Calculated properties

In2PAs [Pca21], neutral vacant P site, periodic cell with 32 atoms / DFT (PBEsol) / calculated ε(lowest unoccupied) − ε(highest occupied) 0.000 eV
magnesium aluminum selenide (MgAl2Se4) [P-42m], neutral vacant Mg site, periodic cell with 28 atoms / HSE06 hybrid DFT / calculated ε(lowest unoccupied) − ε(highest occupied) 1.398 eV / total spin moment ms of the cell 2 μB / largest atomic spin magnetic moment 0.299 μB
Ba2MgF6 [P-3m1], O substituting for F, 1 in 18 / LC-ωPBE / calculated ε(lowest unoccupied) − ε(highest occupied) 10.08 eV / total spin moment ms of the cell 1 μB / largest atomic spin magnetic moment 0.853 μB
Si [Ia-3] / DFT (PBEsol) / calculated ε(lowest unoccupied) − ε(highest occupied) 0.000 eV
Bi2Ge3O9 [P63/m], P substituting for O (next to 1 Ge), 1 in 18 / HSE06 hybrid DFT / calculated ε(lowest unoccupied) − ε(highest occupied) 1.918 eV / total spin moment ms of the cell 1 μB / largest atomic spin magnetic moment 0.464 μB
strontium gold arsenide (Sr8AuAs5) [I-4], La-for-Sr substitution (site 2 of 2), substitution level 1/16 / r²SCAN0 / calculated ε(lowest unoccupied) − ε(highest occupied) 1.048 eV / total spin moment ms of the cell 1 μB
scandium indium nitride (Sc2InN3) [P4/mmm], neutral vacant N site (next to 4 In and 2 Sc), periodic cell with 48 atoms / DFT (PBEsol) / calculated ε(lowest unoccupied) − ε(highest occupied) 0.000 eV
lithium scandium titanium oxide (LiScTi2O6) [Pmc21], neutral vacant Li site, periodic cell with 40 atoms / DD-r²SCANH / calculated ε(lowest unoccupied) − ε(highest occupied) 2.521 eV / total spin moment ms of the cell 1 μB / largest atomic spin magnetic moment 0.425 μB
Ga5AlNP5 [Pm], Cd-for-Ga substitution (site 4 of 5), substitution level 1/10 / HSE06 hybrid DFT / calculated ε(lowest unoccupied) − ε(highest occupied) 0.000 eV
chalcopyrite CuGaSe2, Tl-for-Ga substitution, doped with 25% thallium / r2SCAN meta-GGA / calculated ε(lowest unoccupied) − ε(highest occupied) 0.090 eV
wurtzite InSb [P63mc] / DFT (PBEsol) / calculated ε(lowest unoccupied) − ε(highest occupied) 0.000 eV
GaAl2PSb2 [P1] / WC / calculated ε(lowest unoccupied) − ε(highest occupied) 0.130 eV
Te [P3121], Be at a substitutional site, doped with 5.56% beryllium / DFT (PBEsol) / calculated ε(lowest unoccupied) − ε(highest occupied) 0.000 eV
GaSF [Pnnm], P-for-S substitution, substitution level 1/8 / rVV10 / calculated ε(lowest unoccupied) − ε(highest occupied) 0.925 eV
scandium indium aluminum nitride (Sc3InAl2N6) [Pm], Pb-for-Sc substitution (site 2 of 3), substitution level 1/12 / LC-ωPBE / calculated ε(lowest unoccupied) − ε(highest occupied) 5.354 eV / total spin moment ms of the cell 1 μB / largest atomic spin magnetic moment 0.232 μB
Sn3GeSi2 [Cm], As-for-Sn substitution (site 2 of 6), substitution level 1/18 / GAM / calculated ε(lowest unoccupied) − ε(highest occupied) 0.000 eV